formula  space group  system  functional  remark  result
Cl on an outer site of S in free-standing monolayer TiS3  -  -  dielectric-dependent range-separated hybrid r²SCAN  depends on the cell's size; such values missed their lab check  transition level above valence band (0/-1) 0.80 eV; transition level below conduction band (0/-1) 0.70 eV; transition level relative to the vacuum level (0/-1) -5.22 eV
A-type lanthana  -  Au incorporated on the La sublattice  DD-RSH-CAM  spin-orbit coupling matters here, and is left out; less sure for a partly filled d or f shell; r2SCAN misplaces the host's 4f levels; the host's gap may be too wide  transition level above valence band (0/-2) 2.82 eV; transition level below conduction band (0/-2) 3.41 eV; transition level above valence band (-2/-4) 4.60 eV; transition level below conduction band (-2/-4) 1.63 eV
interstitial O in amorphous In-Ga-Zn-O with an In:Ga:Zn atomic ratio of 2:1:2  -  at a site where it rests at charge 0 as a peroxide ion, with O bonded to Ga at 2.12 Å, In at 2.23 Å, and O bonded to Ga at 1.94 Å, Zn at 1.97 Å  HSE06 (relaxed in HSE06)  a learned potential made the glass; not checked against measurements, and a related check on crystals missed; one site in one model; the glass itself moved as HSE06 relaxed it  transition level above valence band (0/-2) 1.44 eV
w-aluminum nitride  -  complex of S incorporated on the N sublattice and Zn incorporated on the Al sublattice, in its lowest form at each charge  r2SCAN  not checked against measurements  transition level above valence band (+1/0) 0.06 eV; pressure coefficient of the transition level's height above the valence band (+1/0) 0 meV/GPa; pressure coefficient of the transition level's depth below the conduction band (+1/0) 42 meV/GPa
cristobalite-like germanium diselenide  I-42d  Pb incorporated on the Ge sublattice  DD-RSH-CAM  spin-orbit coupling matters here, and is left out  transition level above valence band (0/-2) 1.96 eV; transition level below conduction band (0/-2) 0.89 eV
4H-SiC  P63mc  Mg on Si's site next to interstitial H, on the quasi-cubic site of Si, net spin 2 μB at charge +1 and 1 μB at charge 0, in a metastable form at charge +1  DD-r²SCAN  -  transition level above valence band (+1/0) 0.36 eV; transition level below conduction band (+1/0) 3.14 eV
CuAu-I ordered InGaAs2  P-4m2  Re on Ga's site, an ordered alloy, in its lowest form at each charge  r2SCAN  one charge would lose its carrier to a band; not checked against measurements  transition level above valence band (+1/0) 0.31 eV; pressure coefficient of the transition level's height above the valence band (+1/0) -15 meV/GPa; pressure coefficient of the transition level's depth below the conduction band (+1/0) 111 meV/GPa
rhombohedral LAO  R-3c  Nb incorporated on the La sublattice  HSE06  less sure for a partly filled d or f shell; r2SCAN misplaces the host's 4f levels; the host's gap may be too narrow  transition level above valence band (+2/+1) 2.77 eV; transition level below conduction band (+2/+1) 2.71 eV; transition level above valence band (+1/0) 3.37 eV; transition level below conduction band (+1/0) 2.11 eV; transition level above valence band (0/-1) 4.95 eV; transition level below conduction band (0/-1) 0.53 eV
adjacent Zr_Mo–O_S complex in free-standing monolayer 2H-MoS2  -  -  r²SCAN+rVV10+SOC  such values missed their lab check  transition level above valence band (-1/-2) 1.75 eV; transition level below conduction band (-1/-2) -0.02 eV; transition level relative to the vacuum level (-1/-2) -4.37 eV
baddeleyite (zirconium dioxide)  -  C interstitial defect, net spin 0 μB at charge +2 and 1 μB at charge +1  DD-r²SCAN  one charge is never the lowest (negative U)  transition level above valence band (+2/+1) 3.99 eV; transition level below conduction band (+2/+1) 2.02 eV
rhombohedral BTO  R3m  Ir incorporated on the Ti sublattice  r²SCAN with HSE06 band edges  spin-orbit coupling matters here, and is left out; less sure for a partly filled d or f shell; an unsure finite-size correction; the carriers may be the host's own; a charge may not be stable; the host's gap is unsure  transition level above valence band (+5/+4) 0.36 eV; transition level below conduction band (+5/+4) 3.60 eV
excess Au atom in non-crystalline Si3N4  -  mean over cells' lowest sites  HSE06 on r²SCAN geometries  not checked against measurements; a learned potential made the glass; the guest binds to a flaw of the glass in some cells  transition level above valence band (+1/-1) 2.26 eV